Calculated properties

Within HSE06, the tungsten-sulfur pair (W_Hf–S_O) in monoclinic hafnium oxide (space group P2_1/c, no. 14) (charge 0, spin 1, on the O site with 3 Hf at a mean 2.08 Å, about C1 symmetry, nucleus: Hf with 6 O at 2.03 to 2.25 Å and 1 S at 2.53 Å, 3.49 Å from the atom with the most spin) (remark: hardly checked against measurements for such a metal; the isotropic part lacks core polarization) is found to have an A_iso(¹⁷⁷Hf) of 15.5 MHz and a ¹⁷⁷Hf dipolar HFC A_dip (A∥ = A_iso + 2A_dip) of 0.66 MHz.
The carbon-carbon pair (C_O–C_O) in ordered Hf0.5Zr0.5O2 (space group Pc, no. 7) (polar orthorhombic phase, Hf and Zr in alternate (001) planes, charge +1, spin 1/2, on the O site with 2 Hf and 2 Zr at a mean 2.19 Å and the O site with 2 Hf and 2 Zr at a mean 2.19 Å, about C1 symmetry, nucleus: Hf with 6 O at 2.03 to 2.26 Å and 1 C at 2.43 Å, 2.43 Å from the atom with the most spin) was studied in r2SCAN on HSE06 geometries (remark: hardly checked against measurements for such a metal; this charge is never the stable one; the isotropic part lacks core polarization), where its A_iso(¹⁷⁷Hf) equals -14.5 MHz and its ¹⁷⁷Hf dipolar HFC A_dip (A∥ = A_iso + 2A_dip) equals -0.54 MHz.
Within PBEsol on HSE06 geometries, the lanthanum-aluminum pair (La_Hf–Al_Si) in hafnon (hafnium silicate) (charge -1, spin 1/2, about C1 symmetry, nucleus: Hf with 8 O at 2.05 to 2.30 Å, 2.05 Å from the atom with the most spin) (remark: the isotropic part lacks core polarization) is found to have an A_iso(¹⁷⁷Hf) of -13.7 MHz and a ¹⁷⁷Hf dipolar HFC A_dip (A∥ = A_iso + 2A_dip) of -0.02 MHz.
Within DD-PBE0 on HSE06 geometries, the hafnium-hafnium pair (Hf_Al–Hf_Al) in theta-alumina (charge +1, spin 1/2, on the Al site with 6 O at a mean 1.93 Å and the Al site with 6 O at a mean 1.93 Å, about Cs symmetry, nucleus: Hf with 6 O at 2.02 to 2.15 Å, part of the defect and with the most spin, mean of 2 alike) (remark: hardly checked against measurements for such a metal; the orbital term is left out, and may be large; the isotropic part lacks core polarization) is found to have an A_iso(¹⁷⁷Hf) of -44.4 MHz and a ¹⁷⁷Hf dipolar HFC A_dip (A∥ = A_iso + 2A_dip) of -10.7 MHz.